DFT results

Crystal	Symmetry	Case	Functional	Remark	Result	lab value
(01-12) Ca3CoIrO6 surface	R-3c	top layer O, then CaCo, from the bulk band edges	HSE	-	EA 3.58 eV	-
(001) Y4Pd3Ge surface	Pmm2	top layer Y, then Pd, Pd, Y and Y	r²SCAN	-	work function Φ 3.02 eV	-
ordered CaSe0.2S0.8	C2/m	Se-site N (N_Se)	HSE	-	charge-state transition level (0/+) referenced to the VBM 0.47 eV; charge-state transition level (0/+) under the CBM 2.76 eV; charge-state transition level (-/0) referenced to the VBM 1.25 eV; charge-state transition level (-/0) under the CBM 1.98 eV	-
Ti3Rh5	Pbam	-	r²SCAN	-	heat of formation -0.84 eV per atom	-
(110) NaCl-type InAs surface	-	top layer InAs, then InAs	r²SCAN	-	work function Φ 4.74 eV	InAs (F-43m): work function 4.9 eV (single crystal, (110) face, cleaved facet)
clinopyroxene MgGeO3	C2/c	Nd on Mg's site, site 4e at 0 0.73 0.25	r²SCAN with HSE06 band edges	further charges may be stable	number of unpaired non-4f electrons (q = +1) 0.00; number of unpaired non-4f electrons (q = 0) 1	-
La2Mg16Ag	R3m	neutral Mg vacancy, site 9b at 0.17 0.83 0.85, Mg-rich	r²SCAN	-	formation energy before relaxation 1.22 eV; change in net magnetic moment 0.0 Bohr magnetons	-
(110) BaNiF4 surface	Cmc2_1	top layer F, then Ba, from the bulk band edges	r²SCAN+U	-	E_vac − E_VBM 6.05 eV	-
Ba2ZnBi2	Ibam	La on Ba's site, in the growth that favours it most	r²SCAN+rVV10 with HSE06 band edges	-	ΔEf(q = +1) with the Fermi energy at the VBM 0.28 eV; ΔEf(q = 0) with the Fermi energy at the VBM 0.81 eV	-
(310) BeCN2 surface	I-42d	top layer Be, then N	r²SCAN	-	γ_surf 0.49 J m-2	-
(100) cubic perovskite SrTiO3 surface	-	top layer half a plane of TiO2, then SrO	r²SCAN	-	γ_surf 1.38 J m-2	-
(001) ScSe5 surface	Cmcm	top layer Se, then Se and ScSe	r²SCAN+rVV10	-	surface relaxation Δz of the outer Se atoms (relative to the slab center, outward positive) -0.59 Å	-
ordered Cd0.75Zn0.25Te	P-43m	-	r²SCAN+rVV10	-	distance to the convex hull 8 meV atom⁻¹; cohesive energy (E_coh) 2.47 eV per atom; ρ_calc 5.77 g/cc; E_form (SOC) -0.505 eV per atom	-
C5H6N3NaO7	P2_1/m	-	r²SCAN+rVV10	-	distance to the convex hull 450 meV atom⁻¹; cohesive energy (E_coh) 4.54 eV per atom; ρ_calc 1.92 g/cc	-
Ti2Ru3As2	R3m	As monovacancy (V_As), 3a site at x = 0, y = 0, z = 0.25, growth conditions giving the lowest defect formation energy	r²SCAN with HSE06 band edges	further charges may be stable	defect formation energy E^f for a mid-gap Fermi level 2.81 eV	-
C	-	As migration by the vacancy mechanism, diamond-cubic, on C's site, paired with a vacancy of C, charge -1	r²SCAN	r2SCAN's barrier changed by -0.77 eV from the smaller supercell to the larger, so it may not be converged in the cell's size; this method missed its lab check	energy barrier for migration in three dimensions 8.46 eV	-